Task: estimate the r2SCAN result for the (213̄0) surface of hexagonal Cu₃Si (P6₃/mmc, no. 194).
Answer: surface energy 1.29 J/m²

Task: estimate the r2SCAN result for the (100) surface of orthorhombic NiTaB₂ (Pnma, no. 62) (spin-unpolarized).
Answer: surface energy 3.19 J/m²

Q: What does r2SCAN give for the (001) surface of tetragonal SnAg₂CaS₄ (P4̄2m, no. 111)?
A: The surface energy is 0.21 J/m².

Task: estimate the r2SCAN result for the (110) surface of cubic Ca₄LiB₃N₆ (Im3̄m, no. 229) (remark: may be polar).
Answer: surface energy 1.59 J/m²

Task: estimate the r2SCAN result for the (011̄2) surface of rhombohedral Ag₆SbF₁₂ (R3̄, no. 148).
Answer: surface energy 0.29 J/m²

Task: estimate the r2SCAN result for the (0001) surface of rhombohedral Ga₂Sr₃O₆ (R3̄, no. 148).
Answer: surface energy 0.95 J/m²

Task: estimate the r2SCAN result for the (101) surface of monoclinic Mg₃Se₂S (Cc, no. 9).
Answer: surface energy 0.58 J/m²

Q: What does r2SCAN give for the (001) surface of AgAsO2 (C2)?
A: The surface energy is 0.35 J/m².

Task: estimate the r2SCAN result for the (110) surface of orthorhombic Rh₃Zr₂Hf (Immm, no. 71).
Answer: surface energy 1.94 J/m²

Task: estimate the r2SCAN result for the (310) surface of tetragonal ordered Hf₀.₈Ti₀.₂C (I4/m, no. 87).
Answer: surface energy 1.83 J/m²

Task: estimate the r2SCAN result for the (100) surface of triclinic Mn₁₃Ge₂ (P1̄, no. 2).
Answer: surface energy 1.33 J/m²

Q: What does r²SCAN+rVV10 give for the (112) surface of Cu7S4 (Pnma)?
A: The surface energy is 0.62 J/m².

Task: estimate the r2SCAN result for the (112) surface of Zn2GeS4 (I-4).
Answer: surface energy 0.57 J/m²

Task: estimate the r2SCAN result for the (101̄4) surface of rhombohedral Mg₅Li₃GeSb₃ (R3m, no. 160).
Answer: surface energy 0.51 J/m²

Q: What does r2SCAN give for the (010) surface of orthorhombic ZnMn₂N (Cmcm, no. 63)?
A: The surface energy is 1.31 J/m².

Q: What does r2SCAN give for the (112̄1) surface of hexagonal Ga₂CoHf₆ (P6̄2m, no. 189)?
A: The surface energy is 1.96 J/m².

Q: What does r2SCAN give for the (011̄2) surface of rhombohedral Ti₂BiNaO₆ (R3, no. 146)?
A: The surface energy is 0.90 J/m².

Q: What does r2SCAN give for the (0001) surface of rhombohedral Ni₈Mg₃Er (R3m, no. 160) (spin-unpolarized)?
A: The surface energy is 1.77 J/m².

Task: estimate the r2SCAN result for the (213) surface of HfPdAl (Amm2).
Answer: surface energy 1.88 J/m²

Task: estimate the r2SCAN result for the (231) surface of tetragonal Pd₄Ti₅P₄ (I4/m, no. 87).
Answer: surface energy 1.63 J/m²

Task: estimate the r2SCAN result for the (01-18) surface of η-Hf3N2 (R-3m).
Answer: surface energy 2.22 J/m²

Q: What does r2SCAN give for the (131) surface of orthorhombic V₃Ta₂B₆ (Cmmm, no. 65)?
A: The surface energy is 3.02 J/m².

Q: What does r2SCAN give for the (201̄) surface of monoclinic Zr₅S₂ (C2/c, no. 15)?
A: The surface energy is 1.39 J/m².

Q: What does r²SCAN+rVV10 give for the (210) surface of MgB4 (Pnma)?
A: The surface energy is 2.02 J/m².

Task: estimate the r²SCAN+rVV10 result for the (102) surface of tetragonal In₂GeSe (I4̄2d, no. 122).
Answer: surface energy 0.64 J/m²

Task: estimate the r2SCAN result for the (10-12) surface of Ti3MoGa2 (P-3m1).
Answer: surface energy 2.20 J/m²

Q: What does r2SCAN give for the (110) surface of tetragonal HgK₂GeSe₄ (I4̄2m, no. 121)?
A: The surface energy is 0.23 J/m².

Task: estimate the r2SCAN result for the (110) surface of tetragonal ordered CoGa₀.₅Al₀.₅ (P4/mmm, no. 123).
Answer: surface energy 1.92 J/m²

Task: estimate the r2SCAN result for the (101̄0) surface of hexagonal Mg₃Ca₄H₁₄ (P6̄2m, no. 189).
Answer: surface energy 0.66 J/m²

Q: What does r2SCAN give for the (100) surface of orthorhombic SnSr₂ (Pnma, no. 62)?
A: The surface energy is 0.58 J/m².

Q: What does r2SCAN give for the (211) surface of cubic Sn₂Ni (Fm3̄m, no. 225) (spin-unpolarized)?
A: The surface energy is 0.79 J/m².

Task: estimate the r²SCAN+rVV10 result for the (100) surface of tetragonal Hg₂GeSe₄ (I4̄, no. 82).
Answer: surface energy 0.56 J/m²